crystal & space group & case & functional & nearest-neighbour H–As distance, charge state +1 [Å] & nearest-neighbour H–Al distance, charge state -1 [Å] \\
\hline
luzonite Ga3AlAs4 & P-43m & interstitial H, an ordered alloy & HSE06 & 1.52 & 1.72 \\